{"compound": "CdZnO2", "space_group": "Cm", "system": "(010) surface, 6.8 Å film", "method": "PBEsol", "electron affinity χ [eV]": 5.1}
{"compound": "Ge2N2O", "space_group": "Cmc21, orthorhombic", "system": "(010)-oriented surface, 5.8 Å film", "method": "WC", "electron affinity χ [eV]": 4.7}